{"formula": "3R-MoS2", "sg": "R3m", "case": "As on S's site, on the 3a site with 3 Mo neighbours at a mean 2.40 Å, with the pure elements as reservoirs", "xc": "HSE06", "remark": "not checked against measurements", "formation energy with the Fermi level at midgap [eV]": 1.25, "stable charge state q at midgap EF [e]": -1, "formation energy at the VBM for charge state -1 [eV]": 1.91}
{"formula": "monoclinic hafnium oxide", "sg": "P2₁/c, monoclinic", "case": "Li interstitial defect, with the pure elements as reservoirs", "xc": "HSE06", "remark": "a lower state may be missing; not checked against measurements", "formation energy with the Fermi level at midgap [eV]": -0.91, "stable charge state q at midgap EF [e]": 1, "formation energy at the VBM for charge state +1 [eV]": -3.75, "formation energy at the VBM for charge state 0 [eV]": 1.68}
{"formula": "3C-SiC", "sg": "F-43m", "case": "interstitial H, with the pure elements as reservoirs", "xc": "rev-vdW-DF2 with HSE06 band edges", "remark": "not checked against measurements", "formation energy with the Fermi level at midgap [eV]": 1.70, "stable charge state q at midgap EF [e]": 1}
{"formula": "hexagonal lanthanum oxide", "case": "Si incorporated on the O sublattice, on the 2d site with 4 La + 3 O neighbours at a mean 2.60 Å, with the pure elements as reservoirs", "xc": "HSE06", "remark": "an unsure finite-size correction; not checked against measurements", "formation energy with the Fermi level at midgap [eV]": 3.75, "stable charge state q at midgap EF [e]": 6, "formation energy at the VBM for charge state +6 [eV]": -12.07}